DFT results

r²SCAN with hybrid band edges gives the a-Sc0.9Sr0.1O1.45–GaN interface (remark: a learned potential made the glass) a valence-band offset ΔEv (barrier for holes) of 1.02 eV.

r²SCAN+rVV10 with HSE06 band edges predicts that the CoSi2(110)/ML Bi2Se3 contact (remark: the sheet didn't stay whole; this method failed a lab check: a barrier's change between two contacts, against spectra) has an EF − Ev at the interface of 1.41 eV.